DFT results

quartz (silica) (#154), point defect N(i), charge -1, atom: N with 1 O at 1.46 Å and 2 Si at 1.70 Å, part of the defect by r2SCAN → QTAIM atomic charge of N in the ground state -1.43 e
pseudomorphic Al0.25Ga0.75As layer on a GaAs(001) substrate, Ga atom (bonded to 4 As at 2.45 to 2.46 Å; 7.8 Å into the GaAs from the interface) in a stack by PBEsol ΔSCF on HSE06 geometries (remark: atoms' shifts narrowly missed their lab check; one small model of the interface; the alloy is an ordered stand-in) → Ga 2p chemical shift from the average binding energy in the bulk-like region of the GaAs 0.00 eV, Ga 2p core-level shift in the initial-state approximation, referenced to the mean line inside the GaAs 0.00 eV, final-state (relaxation) component of the Ga 2p chemical shift referenced to the mean peak position inside the GaAs 0.00 eV
amorphous-phase InGaZnO4, metal with a share of the trapped electrons at interstitial H (charge -1; with two electrons trapped on metals) by r2SCAN (remark: such values missed their lab check; a learned potential made the glass; some sites may ionize in a larger cell; some sites aren't minima in HSE06; most sites include a lasting rearrangement of the glass; most sites are probably less stable than at charge +1) → average absolute value of e²qQ/h (C_Q) for ⁶⁷Zn at 23 such sites occupied by zinc 22.7 MHz, min abs(C_Q) of ⁶⁷Zn over 23 sites where the atom is Zn 12.1 MHz, maximum absolute nuclear quadrupole coupling constant C_Q of zinc-67 among 23 sites where that atom is zinc 47.0 MHz, 1σ width of the distribution of zinc-67 quadrupolar coupling (C_Q) magnitudes over 23 Zn sites 8.7 MHz, size of the quadrupole coupling C_Q of ⁶⁷Zn (mean over the 19 sites where it's bonded to 3 O) 22.8 MHz, size of the quadrupole coupling C_Q of ⁶⁷Zn (mean over the 3 sites where it's bonded to 4 O) 15.9 MHz
diamond cubic silicon (#227), point defect Y(Si), charge 0, spin 1/2, about C1 symmetry, nucleus: Si with 3 Si at 2.32 to 2.35 Å and 1 Y at 2.80 Å, part of the defect and with the most spin by DD-PBE0 on HSE06 geometries (remark: sensitive to the k-mesh; rough, as it's sensitive to the k-mesh; the isotropic part lacks core polarization) → ²⁹Si isotropic hyperfine coupling constant -230 MHz, anisotropic HF interaction constant b for ²⁹Si (defined by A∥ = a + 2b) -31.9 MHz